{"formula": "Gd2Co9C6", "sg": "P6/mmm", "xc": "PBE+U", "ΔEf [eV per atom]": 0.0}
{"formula": "PbSn2SiGe4", "sg": "Pm", "xc": "DFT-LDA", "ΔEf [eV per atom]": 0.2}
{"formula": "YZn5", "sg": "P6/mmm", "xc": "MACE-MPA-0 (machine-learned potential)", "ΔEf [eV per atom]": -0.3}
{"formula": "ordered EuHg0.5Cd0.5", "sg": "Fm-3m", "xc": "PET-OMat-S (machine-learned potential)", "ΔEf [eV per atom]": -0.5}